Computed values

We ran PET-OMat-S (machine-learned potential) on ordered Sn₁.₅Si₀.₅Pb [Cm, monoclinic] and found that its volume is 35.6 Å³ per atom.

When Ti₂CuAl intermetallic [Pmmm, orthorhombic] is calculated with WC, the density of states within about 0.2 eV of the Fermi level is 1.016 states/eV per atom.

When CeNi4Al [Cmmm] is calculated with MACE-MPA-0 (machine-learned potential), the formation energy is -0.50 eV per atom.

We ran PET-OMat-S (machine-learned potential) on molybdenum iridium silicide (MoIrSi) [F-43m, cubic] and found that its longitudinal speed of sound in a polycrystal is 5.447 km/s, its transverse speed of sound in a polycrystal is 2.489 km/s and its elastic Debye temperature is 326.5 K.